First-principles data

Formula; Symmetry; System; Functional; Remark; Result
bare (100)-oriented germanium surface with asymmetric dimers in a primitive (2×2) pattern; -; C atom (bonded to 2 C and Co, and to Ge of the surface) of intact adsorbed dicobalt hexacarbonyl tert-butylacetylene, adsorbate coverage of 0.78 per nm²; PBEsol ΔSCF on r2SCAN+rVV10 geometries; "its lab check passed, but had no case like this; partly dissociated, with a bond stretched by over 18%"; C 1s binding energy (referenced to the vacuum level of the adsorbate-free surface, calibrated to one measured line) 288.81 eV
bare Cu(111); -; "C atom (bonded to H and 2 C; one of 5 alike) of intact adsorbed SiPh(OMe)3, coverage 0.67 per nm²"; r2SCAN on r2SCAN+rVV10 geometries; -; "ground-state QTAIM charge of C -0.08 e; Bader charge of C with the core hole (hole charge included) -1.28 e; adsorbate Bader electron gain in the core-hole state (overstates charge transfer) 0.83; initial-state ΔBE(C 1s) range across like atoms (max − min) 0.23 eV"
Cu2O; Pn-3m; H interstitial (H_i), overall spin moment 1 μB when the defect charge is 0, 0 μB when it is -1, metastable arrangement when it is 0; HISS; "one vibration describes it poorly; such barriers missed their lab check, and real ones can be far lower"; "Marcus barrier height for electron trapping at the defect with charge 0 0.70 eV; Marcus-theory energy barrier to hole capture, initial charge -1 0.47 eV"
Mg diffusion along the (10-12)[1-210] symmetric tilt grain boundary in hcp Ru; -; -; GGA-PBEsol; the same calculation in r2SCAN missed its lab check; "activation energy for migration of the Mg–vacancy pair on Ru sites along [1-210] 2.64 eV; activation energy for migration of the Mg–vacancy pair on Ru sites along [10-1-1] 3.22 eV; Mg interstitial/interstitialcy migration energy, [1-210] direction 1.07 eV"
first transition state (TS1) of Si–Ge bond cleavage by H2O, assisted by H3PO4, in the Si(GeH3)2(OH)-GeH3 cluster model of SiGe in water; -; "3 further explicit waters, etchant at 1 mol/L, direct path with no adduct; at this point: Si-O forms, Si-Ge breaks and H transfer"; ωB97M-V/SMD//B3LYP-D4; -; "bond order (Wiberg) of the Si–Ge linkage to the departing fragment 0.16; IAO-derived charge of the silicon center 1.06 e; IAO partial charge of the leaving germanium atom -0.34 e; Si-O Wiberg bond order (forming bond) 0.67"
alpha-quartz SiO2; P3221; Zr on Si's site next to interstitial Li, net spin 1 μB at charge 0 and 0 μB at charge -1; DD-r2SCAN; "a lower electronic state was found; one vibration describes it poorly; such barriers missed their lab check, and real ones can be far lower"; "classical e⁻ capture barrier (CCD curve crossing, q_initial = 0) 0.13 eV; Marcus barrier height for electron trapping at the defect with charge 0 0.11 eV; Marcus-theory energy barrier to hole capture, initial charge -1 2.01 eV"
amorphous In-Zn-O with In:Zn = 1:3; -; "O atom (bonded to 2 In and 2 Zn; 2.45 Å from the defect) at an O vacancy with one H 4.1 Å away (charge -1; as H on metal; the missing O was bonded to 1 In and 3 Zn; the metals nearest to the vacant site are In at 1.4 Å, Zn at 1.8 Å, Zn at 2.1 Å, Zn at 2.7 Å and Zn at 3.3 Å)"; HSE06 on r2SCAN geometries; "such values missed their lab check; a learned potential made the glass; it may ionize in a larger cell; metals trap two of the electrons, and in HSE06 such forms are almost never as stable as charge +1; the sign means little, as η is near 1"; C_Q(¹⁷O) -1.67 MHz
monoclinic HfO2; P21/c; Ti on Hf's site next to interstitial F, charge -2, spin 1/2, about C1 symmetry, nucleus: F with 3 Hf at 2.19 to 2.37 Å and 5 O at 2.28 to 2.52 Å, part of the defect, 3.25 Å from the atom with the most spin; r2SCAN on HSE06 geometries; -; integrated spin magnetization in the atom's Voronoi volume 0.004 electrons
ZnO; -; Cr on the Zn site (Cr_Zn), charge state +1, 3 unpaired electrons, free-carrier scattering neglected, defect concentration 1 × 10²⁰ cm⁻³; r2SCAN + T-matrix and Boltzmann transport; "this method missed its lab check on dopants that give free carriers; the defect's scattering is probably a little low; leaves out scattering by the defect's spin or reorientation; the longest shear waves are probably too slow"; "avg. phonon-defect scattering rate (ΔIFC only, f = 0.5 THz) 0.11 ns⁻¹; avg. phonon-defect scattering rate (ΔIFC only, f = 1 THz) 1.6 ns⁻¹"
amorphous In-Ga-O with In:Ga = 1:2; -; O atom (neighbours Ga at 1.86 Å (which has 6 O), Ga at 1.96 Å (6 O), In at 2.10 Å (6 O), Ga at 2.16 Å (5 O)), quenched, defect-free, sample ID 1, 1 eV broadening applied, energy calibrant: measured ZnO peak; LAK with a full core hole on r2SCAN geometries; "not checked against measurements; a learned potential made the glass"; "O K-edge XAS peak cross-section (1st of 3 peaks) 0.84 Mb; O K-edge XAS peak cross-section (peak 2 of 3) 0.91 Mb; O K-edge absorption cross section at the 3rd of 3 peaks 0.67 Mb"
F-terminated Si(100)-(2×1) (one F per dimer atom); -; one impact of a neutral 5 eV Cl atom, at normal incidence onto a 0 K slab, aimed 0.1 Å from the highest Si, flight line 0.59 Å from F (height 1.5 Å above the top) and 0.10 Å from Si (at the top); PBEsol on r2SCAN geometries; "not checked against measurements; one trajectory, not a mean"; lasting energy change of the relaxed slab holding the Cl and whatever left it, at rest, relative to the untouched slab and the free projectile -2.20 eV
HfZrO4; Pc; vacancy-W pair (V_Zr–W_Hf), polar orthorhombic phase, Hf and Zr in alternate (001) planes, charge -3, spin 1/2, about C1 symmetry, nucleus: O with 1 W at 2.06 Å, 1 Hf at 2.07 Å and 1 Zr at 2.16 Å, 2.06 Å from the atom with the most spin; HSE06; -; "oxygen-17 hyperfine interaction tensor eigenvalue closest to zero 2.24 MHz; ¹⁷O principal hyperfine coupling constant (middle by magnitude) 3.29 MHz; largest-magnitude principal value of the ¹⁷O hyperfine tensor -13.1 MHz; core contribution to the ¹⁷O Fermi contact term 2.94 MHz"
H interstitial in amorphous In-Ti-O (In:Ti = 5:1); -; sample #6, 155 atoms; HISS + transition-state theory with r2SCAN prefactors; "a learned potential made the glass; the activation energy is too high, to judge by measurements on In-Ga-Zn oxides"; "log₁₀(D / cm² s⁻¹) in charge state +1 at 100 °C -19.4; log₁₀(D / cm² s⁻¹) in charge state +1 at 200 °C -15.4; log₁₀(D / cm² s⁻¹) in charge state +1 at 300 °C -12.8; log₁₀(D / cm² s⁻¹) in charge state +1 at 400 °C -10.9"
near-interface oxygen vacancy in a-HfO2/a-SiO2; -; 0.6 Å into the amorphous HfO2 from interface 2, total charge 0, reaction: the O vacancy + H2 → 2 H on its cations; HISS; "one path at one site in one model; not checked against measurements"; "relative energy of the initial state (zero: separated neutral site and H2 gas molecule) 0.96 eV; energy of the transition state with respect to the neutral site plus free H2 1.51 eV; energy change from the isolated neutral site and gaseous H2 to the final state -0.91 eV"
reaction Si2H6* + Cl* → SiH3SiH2* + HCl* on Ni-terminated δ-Ni2Si(100) (axes b < a < c) precovered with 5.7 Cl per nm²; -; surface cell area 1.05 nm²; rev-vdW-DF2; this method missed its lab check on clean surfaces' barriers; difference in gas-referenced transition-state energy between the covered and clean surfaces (covered − clean) 2.03 eV
dissociation of adsorbed CH2CHCHCO into adsorbed CH2CCHCO and H on the Al/Ru-terminated RuAl(110) surface; -; -; harmonic transition-state theory on RPBE//rev-vdW-DF2; -; "lg(k_fwd/s⁻¹) at 200 °C 9.1; lg(k_fwd/s⁻¹) at 300 °C 10.0; lg(k_fwd/s⁻¹) at 400 °C 10.5; 300 °C reverse rate constant per site at unit coverages, log10(k/s⁻¹) 8.8; reactive sticking coefficient at 300 °C (log10) 0.0"